We ran MACE-MPA-0 (machine-learned potential) on TaTi2Co8Ni (Pmm2) and found that its shear modulus (Hill average) is 98.46 GPa, its Young's modulus (Hill average) is 254.8 GPa, its Poisson's ratio (Hill average) is 0.294, its longitudinal speed of sound in a polycrystal is 5.994 km/s, its transverse speed of sound in a polycrystal is 3.237 km/s and its elastic Debye temperature is 471.4 K. We ran r2SCAN on cubic MnRbF<sub>3</sub> and found that its largest spin moment on one atom is 4.572 μB. When SnGeS<sub>3</sub>Se (No. 156) is calculated with r2SCAN (remark: doubtful: so small a gap may close between the k-points), the calculated band gap is 0.09 eV. We ran PBEsol on Cd<sub>5</sub>ZnP<sub>2</sub>BiAs (No. 38) (+3% biaxial strain in the (001) plane) and found that its volume is 25.6 Å³ per atom. When the lead copper cadmium oxide Pb<sub>2</sub>CuCdO<sub>4</sub> (No. 123) is calculated with PBE, the calculated band gap is 0.00 eV. When the strontium indium niobium sulfide Sr<sub>2</sub>InNbS<sub>6</sub> (No. 25) is calculated with PBEsol, the formation energy is -1.23 eV per atom. When In2Al3As5 (C2) (+1% biaxial strain in the (001) plane) is calculated with PBE, the calculated smallest direct gap is 0.687 eV. We ran PBE on Mo2Re2ZnAl (Cm) (+3.6% biaxial strain in the (100) plane, other dimensions held) and found that its density of states within about 0.2 eV of the Fermi level is 0.583 states/eV per atom, its energy relative to the unstrained cell is 54.83 meV/atom and its mean in-plane stress, positive in tension is 14.84 GPa.